Simulation summary

Within PBEsol on HSE06 geometries, Cu on Zr's site in monoclinic ZrO2 (P21/c) (charge +1, spin 1, about C1 symmetry, nucleus: Zr with 7 O at 2.07 to 2.19 Å, 4.46 Å from the atom with the most spin) (remark: not checked against measurements; a lower, rearranged state exists) is found to have a quadrupole interaction constant eQV_zz/h for zirconium-91 of -42.3 MHz.